Simulation summary

amorphous InGaZnO₄, Zn atom (bonded to 5 O; 2.44 Å from the defect) at interstitial H (charge -1; as a hydroxyl; nearest metals Ga at 2.3 Å, Ga at 2.4 Å, Zn at 2.4 Å, In at 2.6 Å and Zn at 2.7 Å)
functional: HSE06 on r2SCAN geometries
remark: such values missed their lab check; a learned potential made the glass; it may ionize in a larger cell; metals trap two of the electrons, and in HSE06 such forms are almost never as stable as charge +1; includes a lasting rearrangement of the glass
quadrupole coupling C_Q of ⁶⁷Zn: 21.7 MHz

the gas-phase protolysis RhCl(CO)2 + (CH3)2NNH2 → Rh(CH3N(CH3)NH)(CO)2 + HCl
functional: ωB97M-V//ωB97X-D3(BJ)
remark: this method missed its lab check on transition metals' reaction enthalpies
reaction enthalpy at 298 K: -12.0 kJ/mol
Gibbs energy of reaction at 100 °C and 1 bar: 4.2 kJ/mol
Gibbs energy of reaction at 200 °C and 1 bar: 8.8 kJ/mol
Gibbs energy of reaction at 300 °C and 1 bar: 13.3 kJ/mol
Gibbs energy of reaction at 400 °C and 1 bar: 17.7 kJ/mol

clean Si(001)-2×1, band of the antisymmetric Si-H stretch of SiH2 bonded to Si (one mode per cell) at the reacting site after the step Si2H6(g) → Si2H5* + H* (at the two atoms of one dimer (bare Si and bare Si)), 2.4 nm² cell
functional: DFT-PBEsol
remark: the product may have lower forms
mean length of the stretching bonds: 1.502 Å

pristine W(110), reaction C3H9Si* + H2O → C3H10OSi + H* at a full inhibitor layer of chlorotrimethylsilane (bound by SiMe3Cl → SiC3H9* + Cl*; 2.0 per nm²), surface cell area 1.48 nm²
functional: optB88-vdW//r2SCAN+rVV10
remark: r2SCAN+rVV10 missed its lab check on layers' densities and losses; a higher saddle may lie on the way
transition-state energy (relative to the separated reactants): 0.21 eV
largest barrier from a minimum on the path itself: 1.41 eV